At the r2SCAN meta-GGA level, RhSrRbF6 (Imma) shows a Sr quadrupolar coupling constant C_Q (absolute value) of 59.2 MHz, a highest NQR transition frequency for Sr of 9.39 MHz, a principal EFG component V_zz at the Rh site of 12.0 ×10²¹ V/m² and a Rh-site field-gradient asymmetry parameter of 0.10. According to r2SCAN meta-GGA, In2Y2Ba (P4/mbm) has an electronic DOS at the Fermi energy of 0.78 per eV per atom.